We ran HSE06 on the Zn(Al)-Ti(Al) associate in 2H-aluminum nitride (charge +1, spin 1/2, about Cs symmetry, nucleus: Al with 4 N at 1.87 to 1.91 Å, 1.91 Å from the atom with the most spin) (remark: the isotropic part lacks core polarization) and found that its ²⁷Al isotropic hyperfine coupling constant is -24.6 MHz and its axial part b of the aluminum-27 hyperfine interaction (A∥ = A_iso + 2b) is 1.28 MHz.

We ran r²SCAN on HSE06 geometries on the Zr(Al)-Ga(Al) associate in sapphire (aluminum oxide) (charge 0, spin 1/2, about C1 symmetry, nucleus: Al with 6 O at 1.84 to 2.01 Å, 3.5 Å from the atom with the most spin) (remark: this charge is never the stable one; the isotropic part lacks core polarization) and found that its ²⁷Al isotropic hyperfine coupling constant is 24.6 MHz and its axial part b of the aluminum-27 hyperfine interaction (A∥ = A_iso + 2b) is 1.39 MHz.